First-principles data

Q: What does PBEsol+D3 give for Se5S4 (P1) (remark: doubtful: it includes the strain energy of another functional's geometry)?
A: The enthalpy of mixing ΔH$_{mix}$ with respect to pure P3121 selenium and P3121 sulfur is 62.03 meV per atom.

Q: What does PET-OMAD-S (machine-learned potential) give for Se$_2$S (P1) (remark: doubtful: it includes the strain energy of another functional's geometry)?
A: The enthalpy of mixing ΔH$_{mix}$ with respect to pure P3121 selenium and P3121 sulfur is 26.58 meV per atom.